{"compound": "elementary step cyclo[C(C)CCHCHCH]_ads → CHCHCHC(C)C_ads at the Ni/Si-terminated NiSi(111) surface", "method": "harmonic transition-state theory on RPBE//rev-vdW-DF2", "remark": "the surface itself rearranges", "log10 of the forward rate coefficient in s⁻¹ at 200 °C": -6.0, "log10 of the forward rate coefficient in s⁻¹ at 300 °C": -2.7, "log10 of the forward rate coefficient in s⁻¹ at 400 °C": -0.3}
{"compound": "surface reaction CHCHCCH(ads) + O(ads) → CHCCHC(ads) + OH(ads) on Ru(10-15)", "method": "harmonic transition-state theory on r2SCAN+rVV10//rev-vdW-DF2", "remark": "the same calculation in rev-vdW-DF2 missed its lab check on barriers", "lg(kf/s⁻¹) at 200 °C, site-normalised, unit coverages": -0.7, "lg(kf/s⁻¹) at 300 °C, site-normalised, unit coverages": 1.7, "lg(kf/s⁻¹) at 400 °C, site-normalised, unit coverages": 3.4, "log10 of the reverse rate constant in s⁻¹ at 300 °C, per site at unit coverages": 3.2}